DFT results

r2SCAN+rVV10 with HSE06 band edges predicts that vanadium (V, which isn't a vacancy) on Cd's site in wurtzite CdS in P63mc (remark: this method missed its lab check) has a minimum stable charge q_min of 0.00 e.

r2SCAN with HSE06 band edges predicts that Pt at the Zn position (Pt_Zn) in zinc-blende ZnSe (remark: a charge may not be stable) has a minimum stable charge q_min of -2 e.

r2SCAN with HSE06 band edges predicts that Mo at an interstitial site (Mo_i) in tetragonal PbTiO3 in P4mm, tetragonal (remark: a lower state may be missing; a further charge may be stable) has a minimum stable charge q_min of 0.00 e.

DD-RSH-CAM gives Pd at the Sb position (Pd_Sb) in rhombohedral Sb2Te3 (remark: a charge may not be stable; a lower state may be missing; a further charge may be stable; this method missed its lab check) a minimum stable charge q_min of -3 e.

r2SCAN with HSE06 band edges gives Ga at the Ti position (Ga_Ti) in Pb2ZrTiO6 in R3m, rhombohedral (remark: a further charge may be stable; this method missed its lab check) a minimum stable charge q_min of -1 e.

DD-RSH-CAM gives Pb at the C position (Pb_C) in Si2CN4 in Aea2, orthorhombic (remark: a lower state may be missing; a further charge may be stable; the carriers may be the host's own; a charge may not be stable) a minimum stable charge q_min of -4 e.

DD-RSH-CAM predicts that P at the Al position (P_Al) in CuAu-I GaAlAs2 (ordered alloy) (remark: a charge may not be stable) has a minimum stable charge q_min of -1 e.

r2SCAN with HSE06 band edges predicts that Sb on Zn's site in MgZn7Se8 in F-43m (an ordered alloy, on the 4b site with 4 Se neighbours at a mean 2.47 Å) (remark: a charge may not be stable) has a minimum stable charge q_min of -1 e.

DFT-HSE06 gives Rh at the Al position (Rh_Al) in InAlP2 in P-4m2, tetragonal a minimum stable charge q_min of -2 e.

DFT-HSE06 predicts that C on Bi's site in BiSbTe3 in P2/m (an ordered alloy) (remark: a charge may not be stable; this method missed its lab check) has a minimum stable charge q_min of -1 e.

DD-RSH-CAM predicts that Sn at the S position (Sn_S) in stibnite Sb2S3 (4c Wyckoff site, 3 Sb neighbors, mean distance 2.75 Å) (remark: a further charge may be stable) has a minimum stable charge q_min of -2 e.

DD-RSH-CAM gives Ag at the Ge position (Ag_Ge) in alpha-quartz GeO2 in P3121, trigonal a minimum stable charge q_min of -3 e.

r2SCAN with HSE06 band edges predicts that W at the Si position (W_Si) in zircon-type ZrSiO4 (remark: a further charge may be stable; the carriers may be the host's own; a charge may not be stable) has a minimum stable charge q_min of -4 e.

DFT-HSE06 predicts that Bi on Al's site in cubic AlSb has a minimum stable charge q_min of 0.00 e.

r2SCAN with HSE06 band edges predicts that Au on Sc's site in ScAl7N8 in Cm (an ordered alloy) has a minimum stable charge q_min of -2 e.

DFT-HSE06 gives O at an interstitial site (O_i) in Zn4SeS3 in P-43m, cubic (ordered alloy) (remark: a lower state may be missing; this method missed its lab check) a minimum stable charge q_min of -2 e.